Crystal & Space group & Theory & Formation energy [eV per atom] \\
\hline
Cs2CdCrBr6 & I4/mmm & r2SCAN+U+rVV10 & -1.45 \\
Sn$_{2}$Ni$_{2}$Sr & Fddd, #70 & DFT-r2SCAN & -0.39 \\